When As1 Mo1 [P-6m2] is calculated with linear response in PBEsol, the electron-phonon coupling λ is 0.26.

When Be1 La1 Si1 [P6_3/mmc] is calculated with linear response in PBEsol, the electron-phonon coupling λ is 0.63.